First-principles data

When a defect pair of P incorporated on the Si sublattice and B incorporated on the Si sublattice in quartz (SiO2) (#154) (net spin 0 μB at charge 0 and 1 μB at charge -1, in a metastable form at charge 0) is calculated with DD-r²SCAN (remark: one charge is never the lowest (negative U); such values missed their lab check), the vertical optical transition energy for electron ionization at q = -1 is 5.21 eV and the E_em for hole capture at q = -1 (vertical, if radiative) is 5.37 eV. We ran r2SCAN meta-GGA on Zn on Ga's site next to a vacancy of Ga in InGaZnO4 (P2/m) (with its cations ordered, net spin 2 μB at charge 0 and 1 μB at charge -1) (remark: such energies were too low in their lab check) and found that its vertical optical transition energy for electron ionization at q = -1 is 1.77 eV.